Calculated properties

When the reaction Hf(MeCp)2Me2 → C14H19Hf* + H* (by C-H scission; Hf(MeCp)2Me2 = dimethylbis(methylcyclopentadienyl)hafnium) on clean copper (111) surface (1.48 nm² cell, gas at 10 Pa) is calculated with transition-state theory on rev-vdW-DF2//r2SCAN+rVV10 (remark: this method missed its lab check on sticking probabilities), the Arrhenius activation energy for reaction from the adsorbed state (250 °C) is 1.24 eV, the log10 of the surface reaction rate constant relative to the adsorbed state, k in s⁻¹, T = 250 °C is 0.8, the log10 k_r (reverse reaction, k_r in s⁻¹) at 250 °C is 6.2 and the log10 γ (γ = reaction probability per collision) at 250 °C is -8.7.
When the reaction Mo(NMe2)3* + H2 → MoH(NMe2)2* + HNMe2 on methylated amorphous SiO2 (a model of SiOCH), with 2.8 Si-CH3 and 1.4 OH per nm², carrying the product of O-H* + Mo(NMe2)4 → O-Mo(NMe2)3* + HNMe2 (1.45 nm² cell, gas at 10 Pa) is calculated with transition-state theory on r2SCAN+rVV10 (remark: not checked against measurements; a bond of the adsorbed molecule is much longer than in the gas; one patch of a glass that a learned potential made; the reference surface isn't in its lowest form; the reference surface relaxed to a lower form; the slab may have a lower form), the Arrhenius activation energy for reaction from the adsorbed state (250 °C) is 1.15 eV, the log10 A (s⁻¹), reaction from the adsorbed state, 250 °C is 12.9 and the log10 of the surface reaction rate constant relative to the adsorbed state, k in s⁻¹, T = 250 °C is 1.8.
We ran transition-state theory on rev-vdW-DF2//r2SCAN+rVV10 on the reaction [C4H9S]* + Mo(MeCp)(CO)2(NO) → [C4H9S]Mo(MeCp)(CO)(NO)* + CO (Mo(MeCp)(CO)2(NO) = dicarbonyl(methylcyclopentadienyl)(nitrosyl)molybdenum) at a full inhibitor layer of butanethiol (bound by BuSH → C4H9S* + ½ H2; 5.6 per nm²) on bare TiN(100) (1.78 nm² cell, gas at 10 Pa) (remark: not checked against measurements; from a constrained structure, not a true saddle; the reference layer relaxed to a lower form; with estimated vibrations) and found that its Arrhenius activation energy for reaction from the adsorbed state (250 °C) is 4.58 eV and its log10 of the surface reaction rate constant relative to the adsorbed state, k in s⁻¹, T = 250 °C is -33.7.
We ran transition-state theory on optB88-vdW//r2SCAN+rVV10 on the reaction CH3S* + H2 → MeSH + H* at a full inhibitor layer of methanethiol (bound by MeSH → CH3S* + ½ H2; 6.3 per nm²) on bare Ru(0001) (1.57 nm² cell, gas at 10 Pa) (remark: r2SCAN+rVV10 missed its lab check on layers' densities and losses) and found that its Arrhenius activation energy for reaction from the adsorbed state (250 °C) is 0.83 eV, its log10 of the surface reaction rate constant relative to the adsorbed state, k in s⁻¹, T = 250 °C is 4.6, its log10 k_r (reverse reaction, k_r in s⁻¹) at 250 °C is 12.2, its E_A (Arrhenius) for volatile product desorption at 250 °C is 0.85 eV, its log10 k in s⁻¹ for the product desorption step at 250 °C is 9.0 and its log10 γ (γ = reaction probability per collision) at 250 °C is -13.2.